DFT results

At the DFT-PBE level, MgSrI4 in No. 166 shows a lowest ω_opt(Γ) (< 0 if imaginary) of -132.1 cm^-1, a one-third of the trace of the high-frequency dielectric tensor of 4.494, a polarization-averaged long-wavelength refractive index of 2.120 and a linear birefringence (e-ray index minus o-ray index) of -0.090. According to DFT-PBEsol, GaAlPSb in R3m has a lowest ω_opt(Γ) (< 0 if imaginary) of 65.78 cm^-1.